DFT results

With r²SCAN+rVV10, we obtain for CaLaRh2Si2 (P4/nmm) a density of 6.07 g/cm3, a cohesive energy Ec of 5.57 eV/atom and a Fermi-level density of states of 0.362 per eV per atom.
Calculations on NaLuTe2 (Fd-3m) with r2SCAN meta-GGA yield a density of 6.19 g/cm3, a formation energy with respect to competing phases of 7 meV per atom and a cohesive energy Ec of 3.98 eV/atom.